First-principles data

Q: What does transition-state theory on optB88-vdW//r2SCAN+rVV10 give for tricarbonyl(cycloheptatriene)molybdenum adsorbed on a full inhibitor layer of acetylacetone (enol) (bound by Hacac + NH2* → C5H7O2* + NH3; 3.4 per nm²) on a-Si3N4 surface bearing 4.3 NH2 groups and 4.3 NH groups per nm² (1.16 nm² cell, gas at 10 Pa) (remark: not checked against measurements; one patch of a glass that a learned potential made; the slab has a lower form; with estimated vibrations)?
A: The log10(equilibrium coverage) of the molecularly adsorbed species at 250 °C, as a fraction of sites and with reactions neglected is -7.1.

Q: What does transition-state theory on rev-vdW-DF2//r2SCAN+rVV10 (no better than guessing on published processes) give for the initial uptake of tetrakis(dimethylamido)titanium after the inhibitor acetylacetone (enol) (100 Pa; a full layer wherever it stays) on bare Ru(0001) versus amorphous SiO2 with 4.1 OH per nm² (precursor at 10 Pa) (remark: this method missed its lab check on sticking probabilities; first steps on ideal surfaces, not a film's selectivity; one patch of a glass that a learned potential made; the slab has a lower form; this approach missed its lab check on selectivity; uptake on SiO2 may be too high)?
A: The log10 of the relative uptake rate on Ru(0001) versus SiO2 at 150 °C is -8.1, the log10 of the relative uptake rate on Ru(0001) versus SiO2 at 250 °C is -8.2 and the log10 of the relative uptake rate on Ru(0001) versus SiO2 at 350 °C is -7.1.

Task: estimate the PBEsol result for Ta_i in 3C-silicon carbide (charge +3) (remark: from a small supercell, whose images affect the defect strongly).
Answer: minimum tantalum–carbon separation r_min 1.88 Å, interatomic separation r(Ta-Si) for the 2 Si atoms closest to Ta 2.25 Å, tantalum–carbon separation for the 2nd through 5th closest neighboring carbon atoms 2.27 Å and distance from Ta to each of its 3rd to 4th closest Si neighbors 2.47 Å

Task: estimate the rev-vdW-DF2 result for the reaction Ru(acac)2(CO)2* + O* → Ru(acac)(CO)2* + CH3C(O)2CHC(CH3)O* on Ru(0001) (acac: acetylacetonate) (remark: this method missed its lab check; only an estimate, as no saddle converged).
Answer: activation barrier with respect to the separately adsorbed reactants 0.97 eV

Task: estimate the transition-state theory on r2SCAN+rVV10 result for the reaction SiH2Cl* → SiHCl* + H* (decomposition of an adsorbed fragment; the group's H moves to a surface Si atom that is three or more bonds from its site, and its Si atom bonds to a surface Si atom that is two bonds from its site) at the two atoms of one dimer (Ge-SiH2Cl and Ge-Cl) on otherwise clean Si(001)-2×1 (2.36 nm² cell) (remark: this method missed its lab check on barriers; a lower path may exist; other bonds change too).
Answer: log₁₀ of the first-order rate constant for barrier crossing at 400 °C, in s⁻¹ 1.1, log₁₀ of the first-order rate constant for barrier crossing at 600 °C, in s⁻¹ 3.7, log₁₀ of the first-order rate constant for barrier crossing at 800 °C, in s⁻¹ 5.3 and log₁₀ of the first-order rate constant for barrier crossing at 1000 °C, in s⁻¹ 6.4

Q: What does scalar-relativistic ωB97M-V give for an isolated neutral Pt–Pt atom pair (lowest electronic state found, relative to the separate atoms) (remark: not checked against measurements)?
A: The interaction energy at a separation of 0.45 Å is 7963.8 eV, the interaction energy at a separation of 0.5 Å is 5529.4 eV, the interaction energy at a separation of 0.6 Å is 2843.3 eV, the interaction energy at a separation of 0.7 Å is 1577.6 eV, the interaction energy at a separation of 0.8 Å is 911.6 eV and the interaction energy at a separation of 0.9 Å is 541.4 eV.

Task: estimate the transition-state theory on rev-vdW-DF2//r2SCAN+rVV10 result for tetrakis(dimethylamido)hafnium adsorbed on a full inhibitor layer of 1,2,4-triazole (bound by triazole → C2H2N3* + ½ H2; 5.4 per nm²) on bare Cu(111) (1.48 nm² cell, gas at 10 Pa) (remark: not checked against measurements; with estimated vibrations).
Answer: log10(equilibrium coverage) of the molecularly adsorbed species at 250 °C, as a fraction of sites and with reactions neglected -2.1

Task: estimate the ωB97M-V//ωB97X-D3(BJ) result for gaseous TiCl2I⁻ (anion of: dichloroiodotitanium).
Answer: ground-state spin multiplicity (2S + 1) 3

Q: What does r2SCAN+rVV10 give for one Pd atom on free-standing monolayer 1T-TiS2 with one S vacancy in the upper face (at the transition state for passing through)?
A: The deformation energy, E_def, of the 2D sheet is 0.86 eV.

Q: What does r2SCAN + T-matrix and Boltzmann transport give for Ge_Ga in alpha-gallium oxide (charge +1, no free-carrier scattering, averaged over directions) (remark: this method missed its lab check on dopants that give free carriers; the defect's scattering is probably a little low)?
A: The number density of defects degrading the 300 K lattice thermal conductivity by 10% is 7.3e+20 cm^-3.

Task: estimate the TASK on r2SCAN+rVV10 geometries result for a shorted PbTiO3-based FeCAP (P4mm phase, (001) orientation) with Pt(001) electrodes (17 cation planes thick, ending in PbO, fcc Pt strained to fit the film, single domain, with Ba in place of all the outermost cations at its top interface, at the top electrode) (remark: the same calculation in r2SCAN+rVV10 missed its lab check; carriers spilled into the film in r2SCAN+rVV10, so barriers and fields reflect a pinned band edge, not the interface; an interface reacted; includes any change in the interface's bonding).
Answer: electron barrier with polarization pointing away from the electrode minus that with it pointing toward the electrode 1.88 eV

Task: estimate the optB88-vdW//r2SCAN+rVV10 result for the reaction O-H* + Ru(EtCp)2 → O-Ru(EtCp)* + EtCpH (Ru(EtCp)2 = bis(ethylcyclopentadienyl)ruthenium) at a full inhibitor layer of acetic acid (bound by AcOH + OH* → C2H3O2* + H2O; 4.1 per nm²), less one molecule per cell, on non-crystalline TiO2 with 4.1 surface OH groups per square nanometer (1.46 nm² cell) (remark: not checked against measurements; an unconfirmed saddle; one patch of a glass that a learned potential made).
Answer: apparent barrier (transition state vs. separated reactants) 0.71 eV, transition-state energy relative to the adsorbed state 2.10 eV and change in transition-state energy on inhibition, inhibited minus uninhibited, most favourable site on each surface 0.68 eV

Task: estimate the scalar-relativistic r2SCAN result for a two-atom system of uncharged In and Hf in free space (lowest electronic state found, spin-unrestricted).
Answer: number of unpaired electrons (nα − nβ) at r = 0.4 Å 3, number of unpaired electrons (nα − nβ) at r = 0.45 Å 3, number of unpaired electrons (nα − nβ) at r = 0.5 Å 3, number of unpaired electrons (nα − nβ) at r = 0.6 Å 3, number of unpaired electrons (nα − nβ) at r = 0.7 Å 3 and number of unpaired electrons (nα − nβ) at r = 0.8 Å 3

Task: estimate the PBEsol result for wurtzite AlN containing 45.8 at.% scandium relative to total cations (stress-free, one quasi-random Al26Sc22N48 cell, single domain).
Answer: elastic modulus C11 281 GPa, elastic modulus C12 162 GPa, elastic modulus C13 140 GPa, elastic modulus C33 107 GPa and elastic modulus C44 110 GPa

Q: What does PBEsol give for Cl_i in rutile germanium dioxide (in the lowest form on its migration path) (remark: a rival form or path lies close; not checked against measurements)?
A: The relaxation volume in charge state +1 with the Fermi level at the valence band maximum is 22.7 Å³ and the relaxation volume in charge state +1 with the Fermi level at the conduction band minimum is 31.0 Å³.

Q: What does LC-ωPBE-D3(BJ)/SMD//B3LYP-D4 give for Si–O bond scission in SiF3-OSi(OH)3, a molecular model of SiO2, via acidic hydrolysis with H3O⁺ in water (3 further explicit waters, etchant at 1 mol/L, associative path) (remark: this method missed its lab check; the change with temperature is unreliable; probably too high, as the hydronium must stay beside the bond)?
A: The log₁₀(k_TST/s⁻¹) per bond (80 °C, [etchant] = 1 M) is 0.3 and the log₁₀(k_TST/s⁻¹) per bond (160 °C, [etchant] = 1 M) is 0.6.